Simulation summary

formula & symmetry & system & theory & remark & result \\
\hline
bare TiN(100) surface & - & surface Ti atom (bonded to H and 5 N; level with the adsorbate-free surface's top heavy atom) beside reacted BuPO3H2 (split into C4H10O3P (on Ti) and H (on Ti)), adsorbed at an areal density of 0.56/nm² & r²SCAN ΔSCF on r²SCAN+rVV10 geometries & its lab check passed, but had no case like this; other products may be lower & core-level Ti 2p3/2 binding-energy shift (relative to the substrate's own line) 0.23 eV; initial-state part of the Ti 2p3/2 shift (relative to the substrate's own line) 0.22 eV; final-state (screening) part of the Ti 2p3/2 shift (relative to the substrate's own line) 0.01 eV \\
zinc-blende BP & - & chlorine interstitial defect (Clᵢ), net charge +1 per defect, number density 1 x 10^20/cm^3, scattering by free charge carriers excluded & r²SCAN + T-matrix and Boltzmann transport & this method missed its lab check on dopants that give free carriers & lattice thermal conductivity at 200 K 298 W/(m K); lattice thermal conductivity at 400 K 147 W/(m K); lattice thermal conductivity at 600 K 106 W/(m K) \\
an extra Ga atom in hydrogenated amorphous silicon carbonitride (SiCN:H) with 21% H & - & mean over cells' lowest sites & HSE06 on r²SCAN geometries & not checked against measurements; the glass is a bond-switching model; the guest binds to a flaw of the glass in some cells & transition level above valence band (+3/+1) 0.40 eV; transition level above valence band (+1/0) 2.99 eV \\
V_O + S near the interface of a-HfO₂ on a-In₂O₃ & - & at a depth of 2.4 Å in amorphous In₂O₃ from interface 1 & HSE06 & one site in one model; its depth differs with its charge & net spin moment (charge state 0) 0.00 μB; length of the S atom's shortest bond, to In (charge state 0) 2.460 Å; intrinsic atomic orbital (IAO) charge of the S atom (charge state 0) -0.35 e \\
bare (0001)-oriented Ru & - & band of the antisymmetric C-H stretch of CH3 bonded to Si (2 modes per cell) at the reacting site after the step SiHMe3 → SiMe3* + H*, computational cell 1.0 nm² in area & rev-vdW-DF2 & not checked against measurements; the product may have lower forms & infrared intensity (per cell, field normal to the surface) 2.4 km/mol \\
initially bare ZrN(100) in which 4.8 N per nm² have been substituted by O & - & periodic surface cell, 0.84 nm² in area & r²SCAN+rVV10 & - & work function 2.67 eV; change in work function from the unmodified surface 0.38 eV \\
Ti & P6₃/mmc & ruthenium diffusing interstitially & optB86b-vdW on r²SCAN geometries & not checked against measurements & solution energy at the highest saddle (against bulk Ru) 1.15 eV \\
Ni_6 on hydroxylated m-HfO₂(-111) (2.3 terminal and 2.3 bridging OH groups per nm²) & - & no chemical reaction with the support & PBEsol & the same calculation in r2SCAN+rVV10 missed its lab check & energy of the heaped or upright form less the flat-lying form -0.89 eV \\
4H-SiC(11-20), clean before adsorbing 7.5 Br nm⁻² & - & reaction Br(g) → Br(surface), periodic surface cell, 1.07 nm² in area & RPBE//r²SCAN+rVV10 & r2SCAN+rVV10 missed its lab check on metals & mean reaction energy (from zero up to this coverage) -2.24 eV \\
VN & Fm-3m & under (001)[110] shear, all other stress components relaxed & r2SCAN & in r2SCAN the structure is unstable, or nearly so, even before it's strained; run without spin, though a magnetic state lies lower at the highest stress & strain normal to the plane (at 1.4% shear strain) 0.0 %; strain normal to the plane (at 3.5% shear strain) 0.0 %; strain normal to the plane (at 7% shear strain) 0.2 %; strain normal to the plane (at 10.5% shear strain) 0.4 %; strain normal to the plane (at 14% shear strain) 0.6 %; strain normal to the plane (at 17.5% shear strain) 0.9 % \\
alpha-Al2O3 & R-3c & Ca on Al's site next to interstitial H, in its lowest form at each charge & HSE06 & the supercell may bias an open shell's anisotropy; not checked against measurements & change in formation energy at a hydrostatic volume change of -1.5% (charge +2, Fermi level at the valence band top) 409 meV; change in formation energy at a hydrostatic volume change of +1.5% (charge +2, Fermi level at the valence band top) -407 meV; change in formation energy at -2% biaxial strain in the (001) plane (charge +2, Fermi level at the valence band top) 869 meV; change in formation energy at +2% biaxial strain in the (001) plane (charge +2, Fermi level at the valence band top) -484 meV; change in formation energy at -1% strain under uniaxial stress along [100] in the most favourable orientation (charge +2, Fermi level at the valence band top) 92 meV; change in formation energy at +1% strain under uniaxial stress along [100] in the most favourable orientation (charge +2, Fermi level at the valence band top) -120 meV \\
a-Si₄O₅N₂ & - & reaction Si-N + H2 → Si-H + H-N of one molecule with one Si-N bond, single representative site, d(Si–N) = 1.71 Å, attacked Si coordination: 1 O + 3 N, leaving N coordination: 3 Si, ∠Si–N–Si = 113° and 119° to the breaking bond & r²SCAN on r²SCAN+rVV10 geometries & not checked against measurements; a learned potential made the glass & energy of the molecule beside the bond before it reacts (relative to the free gas and the empty glass) 0.03 eV \\
HfC & Fm-3m & scandium impurity atoms dissolved, chemical-potential range limited by precipitation of the pure elements or by vacancies forming spontaneously, without other compounds as competing phases & RPBE on r²SCAN geometries & the same calculation in r2SCAN missed its lab check; this route is in doubt & equilibrium activation energy of diffusion by Hf vacancies, from its most stable site (Hf-rich) 12.13 eV; equilibrium activation energy of diffusion by Hf vacancies, from its most stable site (C-rich) 11.01 eV \\
wurtzite AlN & - & zinc at the aluminum position next to an aluminum vacancy (Zn_Al–V_Al), μ_tot(q = +1) = 3 μB, μ_tot(q = 0) = 2 μB & DD-r²SCAN & the same atoms are lower as another defect; the spin is unsure; may be a broken-symmetry spin state; such values missed their lab check & relaxation energy (charge +1, from the geometry of charge 0) 0.71 eV; Huang Rhys factor (charge +1, from the geometry of charge 0) 18; effective phonon energy (charge +1, along the +1/0 configuration coordinate) 31 meV; relaxation energy (charge 0, from the geometry of charge +1) 0.90 eV; Huang Rhys factor (charge 0, from the geometry of charge +1) 19; effective phonon energy (charge 0, along the +1/0 configuration coordinate) 41 meV \\
amorphous In-Ga-Zn oxide (In:Ga:Zn = 1:1:4) & - & Zn atom (bonded to 5 O at 1.99 to 2.25 Å), defect-free, quenched sample 6 & HSE06 on r²SCAN geometries & such values missed their lab check; a learned potential made the glass & quadrupole coupling C_Q of ⁶⁷Zn -11.6 MHz \\
the gas-phase ligand exchange Cu(P(CH3)3)(acac) + SiH2Cl2 → Cu(P(CH3)3)Cl + SiH2ClOC(CH3)(CHC(CH3)(O)) & - & acac: acetylacetonate & ωB97M-V//ωB97X-D3(BJ) & - & Eckart tunneling factor at the highest transition state (100 °C) 1; Eckart tunneling factor at the highest transition state (200 °C) 1; Eckart tunneling factor at the highest transition state (300 °C) 1; Eckart tunneling factor at the highest transition state (400 °C) 1 \\